{"compound": "HgV4O10", "space_group": "C2/m", "method": "r2SCAN meta-GGA", "remark": "the magnetic order is undecided", "net magnetization [μ_B/atom]": 0.1}
{"compound": "La7YNb24O72", "space_group": "P1", "method": "r2SCAN meta-GGA", "net magnetization [μ_B/atom]": 0.0}
{"compound": "stannite Cu2CdSnTe4", "method": "HSE06 hybrid DFT", "net magnetization [μ_B/atom]": 0.0}
{"compound": "Y5Fe2Te2", "space_group": "Cmcm", "method": "r2SCAN meta-GGA", "net magnetization [μ_B/atom]": 0.0}